- hexagonal Pd2Ge: DFT-PBEsol cell volume per atom 14.7 Å³ per atom
- FeSbSe in P21/c: r2SCAN+rVV10 modulus of rigidity 97 GPa, elastic modulus 230 GPa
- In2SbAs in P-4m2, temperature: 300: DFT-HSE06 relative contribution of four-phonon processes to the scattering of heat-carrying modes at 300 K, from the Boltzmann transport equation with HSE06 16.0 %, MFP below which phonons contribute 50% of κ_lat at 300 K (HSE06, BTE) 301.8 nm
- CuGa3Sb2Te2 in P-4m2: HSEsol calculated energy band gap 0.68 eV
- Mg3TeSe2 in Cmc21: an optimally tuned hybrid (PBE-based, with a spin-orbit correction) calculated lowest direct band gap minus fundamental band gap from the optimally tuned hybrid 0.00 eV
- chalcopyrite CuInS2 in I-42d, (101) surface: r2SCAN+rVV10 surface energy 0.68 J m⁻²
- Mg2TeSe in R3m, temperature: 300, mass of: Mg, mass: 65.4: Boltzmann equation in r2SCAN, with Mg's mass set to 65.4 directionally averaged κ_L at 300 K from the r2SCAN phonon BTE with one element's mass altered 9.47 W m-1 K-1, r2SCAN Boltzmann-transport lattice thermal conductivity κ_l along the best-conducting direction at 300 K after mass substitution on one element 9.98 W m-1 K-1, lattice thermal conductivity along the least conductive direction at 300 K (BTE, r2SCAN, one element's atomic mass modified) 8.44 W m-1 K-1, κ_L,max/κ_L,min at 300 K (r²SCAN, BTE, mass of one element modified) 1.18, κ_lat (avg., isotopically pure, 300 K, r2SCAN-BTE, mass of one element modified) 9.89 W m-1 K-1, average phonon linewidth-to-frequency ratio at 300 K from the r2SCAN Boltzmann transport equation with the mass of one element modified 0.92 %
- thallium cerium copper selenide Tl2CeCu2Se4 in C2/m: DFT-r2SCAN modulus of rigidity 15 GPa, elastic modulus 39 GPa
- Ti2NbSn intermetallic in Fm-3m, (331) face: DFT-r2SCAN surface energy 1.94 J m⁻²
- LaPtAu2 intermetallic in C2/c: DFT-r2SCAN D_calc 13.95 g/cc, energy relative to competing phases 22 meV per atom, crystal binding energy relative to isolated atoms 4.97 eV atom⁻¹, DOS(E_F) 0.33 per eV per atom
- wurtzite MgTe: TASK calculated offset of the lowest direct gap above the band gap from the TASK meta-GGA 0.00 eV
- NbVGeC(10-11) in P63mc: DFT-r2SCAN surface energy 2.09 J m⁻²
- Mg2VO3 in P-3m1: derived from Berry phases for the Born charges (r2SCAN+U) largest principal Born effective charge of V 1.89 e
- Sc3RuSi3 in Pnma: isotropic Eliashberg theory in r2SCAN superconducting critical temperature T_c (isotropic Migdal–Eliashberg, r2SCAN, with any spin–orbit coupling correction) 1.1 K
- cubic antiperovskite Ca3PN: DFT-HSE06 calculated energy band gap 1.63 eV
- hafnium tantalum selenide HfTaSe in P4/nmm, spin-orbit: if heavy: the Boltzmann equation for a metal (on r2SCAN's electron-phonon coupling, with PBEsol's spin-orbit correction) e-ph-limited resistivity at 300 K, minimised over current direction 48.72 uOhm cm, ratio of the largest to the smallest principal resistivity 8.25, τ_Drude (300 K, r2SCAN, SOC-corrected where applicable) 6.7 fs, ρ(300 K) for 8 nm × 8 nm wire (r2SCAN, SOC-corrected where applicable) 69.4 uOhm cm
- zinc indium telluride Zn5In2Te8 in C2: DFT-HSE06 calculated E_g^dir 1.72 eV, calculated SOC-corrected band gap 1.45 eV, D_calc 5.53 g/cc, energy relative to competing phases 15 meV per atom
- gallium bismuth arsenide Ga8BiAs7 in F-43m: DFT-r2SCAN r2SCAN phonon thermal conductivity in the a direction at 300 K from Boltzmann transport theory 18.58 W m-1 K-1, r2SCAN lattice thermal conductivity κ_L in the b direction at 300 K from the phonon Boltzmann equation 18.58 W m-1 K-1, phonon thermal conductivity along the c axis at 300 K from r2SCAN Boltzmann transport calculations 18.58 W m-1 K-1, phonon mean free path at 50% cumulative lattice thermal conductivity at 300 K (BTE, r2SCAN) 107.7 nm, isotopically pure average lattice thermal conductivity at 300 K (r2SCAN, BTE) 18.83 W m-1 K-1, relative weight of four-phonon processes in the scattering of heat-conducting phonons at 300 K (r2SCAN Boltzmann transport) 9.0 %
- Ca2Mn3O8 in C2/m: Boltzmann equation in r2SCAN+U (remark: without scattering by spins) κ_lat anisotropy ratio (max/min) at 300 K from BTE calculations using r2SCAN with a Hubbard U correction 1.70, minimum over directions of the lattice thermal conductivity κ_l at 300 K from Boltzmann transport using r2SCAN with a Hubbard U correction 12.48 W m-1 K-1, r2SCAN+U direction-averaged lattice thermal conductivity κ_L at 300 K 17.5 W m-1 K-1
- rhodium silicide RhSi2 in Fm-3m: DFT-r2SCAN magnetic moment per atom 0.00 Bohr magnetons per atom
- tin telluride Sn3Te in P4/mmm, (001) face: r2SCAN+rVV10 surface energy 0.46 J m⁻²
- Au3In in Pmmn: G₀W₀@r2SCAN hot-electron lifetime at 2 eV (G0W0) 19.9 fs, G₀W₀ IMFP for 2 eV electrons 20.7 nm, G₀W₀ IMFP for 5 eV electrons 4.5 nm, τ_h at 2 eV (G₀W₀) 15.3 fs, hole IMFP at 2 eV (G0W0) 12.7 nm
- Nb2CS MAX phase: PBEsol with the coupling to phonons Sommerfeld coefficient 6.08 mJ/(mol K²)
- Ag2BeSiTe4 in I-42m: r2SCANh E_form -0.18 eV atom⁻¹